DFT results

Compound; Case; Method; Remark; E_diss at 0 K [eV]
Br⁺ elimination from GeHBr3⁺ in vacuum to yield GeHBr2; -; ωB97M-V//ωB97X-D3(BJ); not checked against measurements; 4.70
breakup of the free negative ion CF3O⁻ into COF2⁻ and F fragments; parent molecule: trifluoromethoxy radical; ωB97M-V//ωB97X-D3(BJ); not checked against measurements; 5.52